Simulation summary

Calculations on a surface Zr atom (bonded to 6 O, and to N of the adsorbate; 0.9 Å below the adsorbate-free surface's top heavy atom; one of 3 alike) beside reacted Zr(NMe2)4 (split into C6H18N3Zr (on O and Zr) and C2H6N (on Zr)) on bare m-ZrO2(-111) surface (surface coverage 0.75 nm⁻²) with HSE06 ΔSCF on r2SCAN+rVV10 geometries (remark: its lab check passed, but had no case like this; its calibration, in a metal, may not carry over; other products may be lower; less sure for a transition metal in a compound) yield an EB(Zr 3d5/2) (adsorbate-free surface E_vac = 0, calibrated to one experimental line) of 186.60 eV.
With r2SCAN ΔSCF on r2SCAN+rVV10 geometries, we obtain for a Zr atom (in Cl2Zr; bonded to 2 Cl, and to 2 O of the surface) of the adsorbed product of the step O-H* + O-ZrCl3* → (O)2ZrCl2* + HCl (earlier: ZrCl4 binds at O-H and loses Cl as HCl) on a-SiO2 with OH coverage of 4.1 nm⁻² (surface coverage 0.69 nm⁻²) (remark: its lab check passed, but had no case like this; one small patch, and a learned potential made the glass; the surface is metastable, as it has a lower form; its calibration, in a metal, may not carry over; the product may have lower forms; less sure for a transition metal in a compound) an EB(Zr 3d5/2) (adsorbate-free surface E_vac = 0, calibrated to one experimental line) of 188.57 eV.